DFT results

clean Si(001)-2×1, with its top layer of As, neutral Bi atom on Si's site, 2.36 nm² cell by r2SCAN+rVV10 (remark: includes a rearrangement of the surface) → mean Bi–host bond length at a layer-3 site under a dimer row 2.60 Å
clean InP(110), reaction Bi (adatom) + P (top layer) → Bi (top layer) + P (adatom) (incorporation of an adatom), 1.47 nm² cell by r2SCAN+rVV10 → avg. Bi-substrate bond distance (adatom) 3.00 Å, average bond length between Bi in the topmost layer and the host atoms 2.87 Å